Simulation summary

C substituting for N at the 180° domain wall on (21$\bar{3}$0) in wurtzite AlN, wall: IDB*, kink spacing: 2½ cells, step: motion of these kinks, biaxial strain normal to polar axis: +4%, defect charge: -1, wall area per defect: 83 Å²; HSE06 on r²SCAN+rVV10 geometries (remark: not checked against measurements; uncorrected for its images' field, which can attract the wall); defect–wall interaction energy, with attraction counted as positive 0.051 eV; defect energy offset between the two domains, magnitude 0.000 eV
α-cristobalite SiO$_{2}$(101) (4.9 single silanols per nm²) with adsorbed Si$_{5}$H$_{12}$, not dissociated, surface concentration 0.61E14 cm-2; r²SCAN+rVV10; adsorption-induced deformation energy of the surface 0.01 eV; ΔE$_{def}$ of the adsorbate 0.02 eV; interaction energy between the deformed adsorbate and the deformed surface -0.59 eV; change in nonlocal dispersion energy on adsorption -0.37 eV
otherwise H-covered Si(001)-2×1, reaction SiH3Cl(g) → SiH2Cl* + H* (dissociative adsorption; SiH2Cl goes to the Ge atom and H to the Si atom) at the two atoms of one dimer (bare Si and bare Ge), 2.36 nm² cell; r²SCAN+rVV10; d(Si-Ge) of the new bond, product 2.37 Å; d(H-Si) of the new bond, product 1.49 Å
clean Rh(111), Ti atom (bonded to 4 F, and to Rh of the surface) of intact adsorbed TiF4, adsorbed at a surface density of 1.01 × 10¹⁴ per cm²; RPBE ΔSCF on r²SCAN+rVV10 geometries (remark: not checked against measurements; less sure for a transition metal in a compound); work-function-corrected Ti 2p3/2 binding energy shift vs. Ti with 4 bonded F neighbours in TiF$_{4}$ vapour (Φ of the adsorbate-free surface added) -6.05 eV
La replacing Ti in the Ti$_{3}$AlC(001)/m-HfO$_{2}$(001)/Ti$_{3}$AlC(001) MIM stack, electrode surface layer at interface 1, site coordination 4 Al + 1 C + 1 O, 7.5×10¹³/cm²; LAK (remark: one site in one model); atoms-in-molecules (AIM) net charge on the lanthanum atom 1.33 e
tetragonal (P42/nmc) ZrO2 with Gd on 12.5% of the cation sites and F on 6.25% of the anion sites, stress-free, one quasi-random Zr28Gd4O60F4 cell; r²SCAN+rVV10; cell volume normalised by the number of cation sites 34.57 Å3
vapor-phase conversion of GeCl$_{4}$ and SiH$_{3}$N(CH$_{3}$)$_{2}$ into GeCl$_{3}$N(CH$_{3}$)$_{2}$ and SiH$_{3}$Cl by exchange of ligands; CCSD(T)//ωB97X-D3(BJ) (remark: not checked against measurements); enthalpy of reaction at 298 K -17.6 kJ/mol
reaction Ru(MeCp)2* → Ru(cyclo[C(CH2)CHCHCHCH])(MeCp)* + H* on Ru(0001); harmonic transition-state theory on optB88-vdW//rev-vdW-DF2 (remark: the same calculation in rev-vdW-DF2 missed its lab check on barriers); log10 k$_{fwd}$ (s⁻¹) at 200 °C 8.6; log10 k$_{fwd}$ (s⁻¹) at 300 °C 9.5; log10 k$_{fwd}$ (s⁻¹) at 400 °C 10.1; log10(k$_{rev}$/s⁻¹) at 300 °C, per site at unit coverages -6.8; log10 of the probability of reaction per surface impingement from the gas at 300 °C 0.0
Al$_{3}$Ti (#139), F bound to the Ti vacancy, F adjacent to 3 Al; RPBE on rescaled r²SCAN geometries (remark: not checked against measurements); E$_{b}$ of interstitial F to the vacancy (no ZPE, E$_{b}$ > 0 for attraction) 1.60 eV; vacancy trap binding energy for the fluorine interstitial (attraction positive, r2SCAN ZPVE included) 1.62 eV
NH$_{2}$/NH-terminated a-Si$_{3}$N$_{4}$ (4.3 NH$_{2}$ nm⁻², 4.3 NH nm⁻²), S atom (in CH3O3S; bonded to 3 O and C) of reacted MeSO3H (split into CH3O3S (on Si) and H (on N)), adsorbed at a surface density of 0.86 × 10¹⁴ per cm²; HSE06 ΔSCF on r²SCAN+rVV10 geometries (remark: its lab check passed, but had no case like this; one small patch, and a learned potential made the glass; the surface is metastable, as it has a lower form; other products may be lower); S 2p3/2 binding energy (referenced to the vacuum level of the adsorbate-free surface, calibrated to one measured line) 173.43 eV
WZ Al$_{0.75}$Sc$_{0.25}$N(0001) between Ti-terminated TiB$_{2}$(0001) plates with no voltage across them, 8 cation planes thick, ordered alloy with zigzag chains of the rarer cation, AlB2-type TiB2 strained to fit the film, abrupt single-domain model, at the interface that the polarization points away from; r²SCAN+rVV10 (remark: not checked against measurements; the electrode is strained by up to 6.8%); areal density of contacts between aluminum in the film and titanium in the electrode 25.1 per nm²; minimum distance between Al in the film and Ti in the electrode 3.15 Å; mean interfacial bond length between film Al and electrode Ti 3.16 Å
a Si dangling bond (backed by three Si) near the interface of SiO2 on Si(001), 0.7 Å into the Si from interface 2, total charge 0, reaction: Si• + H2 → Si-H + H; HSE06 (remark: one path at one site in one model; the released atom ends up bonded, not free; an end point may not be fully relaxed; more than one step, with one saddle converged; this method missed its lab check); forward barrier height 1.18 eV
HCl adsorbed on fluorinated hexagonal La2O3(0001), with 15.0 F per nm², coverage 0.83 per nm², intact; HSE06-D3//r²SCAN+rVV10 (remark: not checked against measurements; one of several forms of this termination; the surface is metastable, as it has a lower form; at best metastable, as a reacted form is lower in r2SCAN+rVV10); adsorption energy, defined as E(adsorbate/surface) − E(surface) − E(free adsorbate) -0.42 eV
a-InGaZnO (In:Ga:Zn = 4:2:3), O atom (neighbours Zn at 1.91 Å (which has 4 O), In at 2.11 Å (5 O), In at 2.14 Å (6 O), Zn at 2.26 Å (5 O)), undefected host, quenched structure no. 5; LAK ΔSCF on r²SCAN geometries (remark: not checked against measurements; a learned potential made the glass); core-electron binding energy shift ΔCEBE of O 1s from the O mean in the defect-free film -0.30 eV
gaseous MoCpBr⁺, cation of: bromo(cyclopentadienyl)molybdenum; ωB97M-V//ωB97X-D3(BJ); ground-state multiplicity 4
hydroxylated ($\bar{1}$11) surface of monoclinic HfO$_{2}$ (2.3 μ1-OH and 2.3 bridging OH per nm²) with 1.5 HCl per nm² adsorbed, 1.31 nm² supercell; r²SCAN+rVV10; avg. Bader partial charge, added H on 1 O 0.64 e; average H-O distance for added H with 1 bonded O neighbors 0.997 Å
CoSi$_{2}$, densely packed step exposing a triangular microfacet (step B) on the (111) facet, unreconstructed fluorite lattice, single-height step modelled by a stepped (331) surface, terraces 7.6 Å across capped by a whole Si-Co-Si triple layer, third most favourable edge in PBEsol with chemical potentials halfway between their limits, 4-coordinate Co as the most undercoordinated atom, 1 Si atom missing per repeat compared with the bulk and terraces; PBEsol (remark: the same calculation in r2SCAN+rVV10 missed its lab check); formation energy per step period at the center of the chemical potential range bounded by the pure elements 1645 meV; step energy per unit length at chemical potentials midway between the pure-element limits 437.8 meV/Å; step energy per repeat unit under Co-rich conditions (Δμ_Co = 0 relative to elemental Co) 1207 meV; step energy per repeat unit under Si-rich conditions (Δμ_Si = 0 relative to elemental Si) 2083 meV
S substituting for Si at the metastable form of the coincidence interface of Si-terminated NiSi2(111) with N-terminated TiN(111), substituting for Si 1.1 Å from the interface plane, one solute atom per 0.88 nm², matched at 7:12 surface cells, rotated by 10.9°, TiN strained by -2.8% and -2.8%; r2SCAN (remark: not checked against measurements; an idealized interface, with no sites tried inside the TiN; the clean interface may be only metastable); segregation energy from substitutional solution in the NiSi$_{2}$ bulk (negative when the solute is bound) -0.63 eV
O substituting for one Si atom in the outermost atomic layer of Si-terminated IrSi(011), unit cell with b < a < c, O leaves the site during geometry optimization; BEEF-vdW on rescaled rev-vdW-DF2 geometries (remark: the same calculation in rev-vdW-DF2 missed its lab check on pure metals; a whole plane shifted sideways, so it may depend on the slab's size); energy to replace one silicon atom with oxygen, using gaseous H$_{2}$O minus H$_{2}$ as the source and solid silicon as the sink 2.73 eV; segregation energy E$_{seg}$ with respect to the same type of site at a depth of 4.5 Å (negative if this site is favoured) -2.04 eV
TiP-type HfP; r²SCAN + Boltzmann transport with electron-phonon scattering (remark: this method missed its lab check on Hall coefficients for a constant mean free path); ordinary Hall coefficient R$_{0}$ at 295 K in a weak field parallel to a (negative for electron-like carriers) -17.6 ×10⁻¹⁰ m³/C; low-field ordinary Hall coefficient R$_{H}$ at 295 K for B ∥ c -7.25 ×10⁻¹⁰ m³/C; low-field ordinary Hall constant at 295 K, averaged over field directions (positive if hole-like) -14.1 ×10⁻¹⁰ m³/C; phonon-limited Hall mobility at 295 K from direction-averaged transport coefficients 51 cm² V⁻¹ s⁻¹
single lithium adatom on suspended monolayer WS$_{2}$ (1H polytype) without defects; r²SCAN+rVV10 (remark: not checked against measurements); energy barrier for passing through the monolayer from the landing site 4.67 eV
perovskite modification of SrZrO$_{3}$, (111)-oriented film under +2% biaxial strain, space group P21/c; r²SCAN+rVV10 (remark: not checked against measurements); O contribution to the valence band maximum 0.95; normalized projection of the CBM onto Zr atoms 0.85; normalized projection of the CBM onto Sr atoms 0.11
4H-SiC (P63mc), F on C's site next to a vacancy of C, 4H polytype, charge +1, Cs symmetry; HSE06 at r²SCAN's lattice; length of the defect's F-Si bond 1.632 Å
fluorinated m-ZrO$_{2}$($\bar{1}$11), F areal density 18.0 × 10¹⁴ cm⁻², reaction Zr(HCOO)3* + F* + HCOOH(g) → Zr(HCOO)4* + HF(g) at a top Zr atom (originally bonded to already come out onto the surface, 6.4 Å from its site, and has 6 F), for a reconstructed variant of the surface, lateral cell area 1.33 nm²; RPBE//r²SCAN+rVV10 (remark: not checked against measurements; includes a rearrangement of the surface; the surface has many rebuilt forms, and lower ones may exist; the surface is metastable, as it has a lower form); energy change on ligand uptake 0.13 eV
the reactant complex of the gas-phase oxidative addition RhCp(CO) + CH3OH → RhH(CH3O)Cp(CO), singlet; r²SCAN-D4//ωB97X-D3(BJ) (remark: not checked against measurements); enthalpy relative to the separated reactants at 298 K -89.8 kJ/mol
pair of neutral Sr and Os atoms in vacuum, lowest-energy state found, with respect to the isolated atoms; scalar-relativistic MP2 (remark: not checked against measurements; lacks spin-orbit coupling, which matters here; less sure, as one determinant describes the pair poorly); V(r = 2.2 Å) -0.470 eV
W_Pd in the outermost atomic layer of Pd(100); BEEF-vdW on rescaled rev-vdW-DF2 geometries (remark: the same calculation in rev-vdW-DF2 missed its lab check on pure metals); substitution energy of W for Pd relative to bulk W and bulk Pd -0.13 eV; segregation energy E$_{seg}$ with respect to the same type of site at a depth of 3.9 Å (negative if this site is favoured) 1.08 eV
wurtzite GaN (#186), antisite N on the Ga sublattice, charge +1, spin 1/2, about C3v symmetry, nucleus: N with 1 N at 1.45 Å and 3 Ga at 2.04 to 2.14 Å, 1.45 Å from the atom with the most spin, mean of 3 alike; HSE06; isotropic part of the nitrogen-14 hyperfine tensor 1.77 MHz; ¹⁴N dipolar HFCC A$_{dip}$ (A∥ = A$_{iso}$ + 2A_dip) 3.29 MHz; quadrupolar coupling constant C$_{Q}$ for nitrogen-14 5.40 MHz; quadrupole asymmetry parameter 0.26; net unpaired spin inside the atomic Voronoi polyhedron 0.048 electrons; spin-up minus spin-down s occupation in the atom's PAW sphere 0.001 electrons
electron-induced heterolytic cleavage SnH$_{2}$Cl$_{2}$ → SnHCl$_{2}$⁺ + H⁻ in the gas phase; B2GP-PLYP-D3(BJ)//ωB97X-D3(BJ) (remark: not checked against measurements); thermodynamic threshold (T = 0 K) 10.65 eV
Cu2O(100) with 5.6 bridging OH per nm² (a model of copper's native oxide), reaction O-H* + HfCl4 → O-HfCl3* + HCl at a full inhibitor layer of butanethiol (bound by BuSH + OH* → C4H9S* + H2O; 5.6 per nm²), less one molecule per cell,, 1.43 nm² cell, gas at 10 Pa; transition-state theory on HSE06-D3(BJ)//r²SCAN+rVV10 (remark: not checked against measurements; with estimated vibrations); Arrhenius activation energy of the reaction from the adsorbed state at 250 °C 0.75 eV; log10(k/s⁻¹) from the adsorbed state at 250 °C 4.9; log10(k$_{rev}$/s⁻¹) at 250 °C 12.1; decadic logarithm of the reaction probability per incident molecule at 250 °C -7.9
S at the asymmetric 52.2° grain boundary (3 -4 0)/(2 -11 10) (Σ75) in bcc Mo, lowest arrangement found, 2.69 solute atoms per nm²; r²SCAN + Landauer transport (remark: this method missed its lab check on pure metals' clean boundaries); segregation-induced change in GB specific resistance 0.145 fΩ m²; ASR (area-specific resistance) 1.09 fΩ m²; mean probability of electron backscattering into the (3 $\bar{4}$ 0) grain for incidence from that grain 56.5 %; mean probability of electron backscattering into the (2 $\bar{1}$1 10) grain for incidence from that grain 55.9 %; conductance per area from the Landauer formula 0.5157 ×10¹⁵ S/m²
reaction star-C4* → CCC* + C* on Al/Ir-terminated IrAl(110), star-C4: three bare carbon atoms around a fourth; harmonic transition-state theory on optB88-vdW//rev-vdW-DF2 (remark: the same calculation in rev-vdW-DF2 missed its lab check on barriers); log10 k$_{fwd}$ (s⁻¹) at 200 °C 5.9; log10 k$_{fwd}$ (s⁻¹) at 300 °C 7.2; log10 k$_{fwd}$ (s⁻¹) at 400 °C 8.1; log10(k$_{rev}$/s⁻¹) at 300 °C, per site at unit coverages 0.0